First-principles data

Crystal; Symmetry; Theory; Formation enthalpy [eV per atom]; experiment
orthorhombic Ag₂GeSe₄Sr; I222; HSE06 hybrid DFT; -0.79; -
Ba4OF3; R-3m; r2SCAN meta-GGA; -2.79; -
NdCuO2; R-3m; r2SCAN meta-GGA; -2.45; -
monoclinic CdCu₉K₂O₂₆V₆; Pm; r2SCAN+U; -1.70; -
cubic ordered Mg₀.₅Cd₀.₅; Pm-3m; r2SCAN+rVV10; -0.09; CdMg (Pmma): formation enthalpy -16.7 kJ/mol (298 K)
ZrZnGa2; P4/mmm; r2SCAN meta-GGA; -0.53; -
tetragonal Cu₂MgS₄Si; I-42m; HSE06+D3; -0.86; -
monoclinic Li₃Nb₁₂O₃₁; Pm; r2SCAN meta-GGA; -2.79; -
tetragonal Ni₉Re₇; I4/mmm; r2SCAN meta-GGA; 0.10; -
orthorhombic HfN₃Sc₂; Immm; r2SCAN meta-GGA; -2.18; -
CaGeO₃ perovskite; Pnma; r2SCAN meta-GGA; -2.47; CaGeO3 (triclinic, P-1): formation enthalpy -1285.3 kJ/mol (298 K)
orthorhombic Na₂OS₂Si; Cmc2₁; HSE06+D3; -1.66; -
Ca2HgZnSe4; I-42m; r2SCAN+rVV10; -1.20; -
monoclinic Au₂S₂Sb; C2/m; r2SCAN meta-GGA; -0.18; -
rhombohedral ordered SiTe₀.₈₇₅S₀.₁₂₅; R3m; r2SCAN+rVV10; 0.22; -
tetragonal GeNdTi; P4/nmm; r2SCAN meta-GGA; -0.75; -